Simulation summary

clean copper (111) surface, reaction HfCl4 → HfCl3* + Cl* at a full inhibitor layer of imidazole (bound by imidazole → C3H3N2* + ½ H2; 6.1 per nm²), less one molecule per cell,, 1.48 nm² surface unit cell, gas-phase pressure of 10 Pa by transition-state theory on rev-vdW-DF2//r²SCAN+rVV10 (remark: not checked against measurements; the product can fall back, so it assumes a further step that takes 1 s; with estimated vibrations) -> log10 of the net rate per site in s⁻¹, ignoring competing reactions (150 °C) -20.8, log10 of the net rate per site in s⁻¹, ignoring competing reactions (250 °C) -19.1, log10 of the net rate per site in s⁻¹, ignoring competing reactions (350 °C) -18.0
bare TiN(100), reaction [C6H6N]* + WOCl4 → Cl* + [C6H6N]WOCl3 at a full inhibitor layer of aniline (bound by aniline → C6H6N* + ½ H2; 4.5 per nm²), 1.78 nm² cell by optB88-vdW//r²SCAN+rVV10 (remark: not checked against measurements; in the adsorbed product the ligand only bridges to the surface; other bonds change too) -> reaction energy (from the separated reactants to the adsorbed products) -0.35 eV
a-SiO$_2$ with an OH site density of 4.1 sites/nm², reaction O-H* + HfCl4 → O-HfCl3* + HCl at a full inhibitor layer of (tert-butyl)(dimethylamino)dimethylsilane (bound by SiMe2(tBu)(NMe2) + H* → SiC6H15* + C2H7N; 2.1 per nm²), 1.45 nm² surface unit cell, gas-phase pressure of 10 Pa by transition-state theory on ωB97M-V//r²SCAN+rVV10 (remark: not checked against measurements; one patch of a glass that a learned potential made; the slab has a lower form; with estimated vibrations) -> log10 of the net rate per site in s⁻¹, ignoring competing reactions (150 °C) 0.1, log10 of the net rate per site in s⁻¹, ignoring competing reactions (250 °C) -0.1, log10 of the net rate per site in s⁻¹, ignoring competing reactions (350 °C) -0.2
clean ruthenium (0001) surface, (1-ethyl-1,4-cyclohexadiene)(ethylbenzene)ruthenium adsorbed on a full inhibitor layer of (dimethylamino)trimethylsilane (bound by SiMe3(NMe2) → SiC5H14N* + ½ H2; 1.9 per nm²), 1.57 nm² surface unit cell by transition-state theory on rev-vdW-DF2//r²SCAN+rVV10 (remark: not checked against measurements; with estimated vibrations) -> log10 of the rate constant of molecular desorption in s⁻¹ (150 °C) 12.5
clean tungsten (110) surface, H2O adsorbed on a full inhibitor layer of N,N-dimethylaniline (bound by PhNMe2 → C8H10N* + ½ H2; 2.0 per nm²), 1.48 nm² surface unit cell by r²SCAN+rVV10 -> shortest distance from the molecule's H to the surface's H 2.11 Å, net Bader charge of the adsorbed molecule -0.01 e
a-HfO$_2$ with an OH site density of 6.7 sites/nm², GeCl4 adsorbed, 1.19 nm² surface unit cell by transition-state theory on HSE06-D3(BJ)//r²SCAN+rVV10 (remark: not checked against measurements; one patch of a glass that a learned potential made) -> Arrhenius activation energy of molecular desorption (250 °C) 1.32 eV, log10 of the rate constant of molecular desorption in s⁻¹ (150 °C) 2.1, log10 of the rate constant of molecular desorption in s⁻¹ (250 °C) 5.1, log10 of the rate constant of molecular desorption in s⁻¹ (350 °C) 7.2, log10 of the rate constant of molecular desorption in s⁻¹ (450 °C) 8.6